Computed values

The densely packed, square-faceted A step on the (111) facet of Co (space group Fm3̄m) (vicinal model: unreconstructed (557), single-height steps, terrace width = 12.0 Å) was studied in r2SCAN+rVV10 on rescaled PBEsol geometries (remark: this method missed its lab check), where its step formation energy per period equals 425 meV and its step formation energy per length equals 171.7 meV/Å.